Calculated properties

Task: estimate the PBE result for Pb4MgSe3Te2 (space group Cm, #8).
Answer: lattice parameter a 13.89 angstrom, b 6.338 angstrom, lattice constant c 9.832 angstrom, crystallographic density Dx 7.289 g/cc, average nearest-neighbor distance 2.933 angstrom and interaxial angle β in the conventional cell 134.9 degrees

Task: estimate the r2SCAN result for the (110) face of hafnium zirconium nitride (HfZr2N3) (space group I4/mmm, #139) (6.8 Å thick film) (remark: doubtful: it includes the strain energy of another functional's geometry).
Answer: γ_surf 1.6 J m-2

Q: What does PBE give for the intermetallic HgSn3(0001) surface (space group P6_3/mmc, #194) (11.0 Å thick film) (remark: doubtful)?
A: The density of states within about 0.2 eV of the Fermi energy is 0.452 states/eV per atom.

Q: What does PBEsol give for a neutral vacancy on the Cr sublattice (V_Cr) in O3-type sodium chromite (28-atom supercell, referenced to the pure elements) (remark: not the ground state)?
A: The formation energy E_f is 2.6 eV.

Task: estimate the PBE+D3(BJ) result for a sheet of arsenic triselenide (space group P2_1/c, #14) (2-layer slab).
Answer: electron affinity χ 4.0 eV

Q: What does PBEsol give for the intermetallic Ta2V(001) surface (space group Fmmm, #69) (6.6 Å thick film)?
A: The WF is 4.9 eV.

Task: estimate the RPBE result for the (010) face of tantalum niobium selenide (TaNbSe3) (space group P2_1/m, #11) (6.9 Å thick film).
Answer: density of states within about 0.2 eV of the Fermi energy 0.480 states/eV per atom

Q: What does r2SCAN give for a Ga-on-Si substitution (Ga_Si) (site 4 of 8) in GeSi2 (space group P1, #1) (substituted fraction x = 1/16)?
A: The substitution energy E_sub is 0.4 eV.

Q: What does r2SCAN+D3(BJ) give for Sb3GaSe3STe2 (space group Cm, #8)?
A: The heat of formation is -0.3 eV/atom.

Task: estimate the PBE result for a neutral O vacancy (next to 3 Sn) in SnGeO4 (space group Pmn21) (24-atom cell, from the pure elements).
Answer: formation energy E_f 3.7 eV

Q: What does PBE+D3(BJ) give for zinc tungstate (space group C2/c, #15)?
A: The calculated minimum direct energy gap is 3.566 eV.

Task: estimate the PET-OMat-S (machine-learned potential) result for a neutral vacancy on the Ag sublattice (V_Ag) in silver copper aluminum oxide (AgCuAl2O4) (space group P-6m2, #187) (32-atom supercell, referenced to the pure elements).
Answer: formation energy E_f 0.4 eV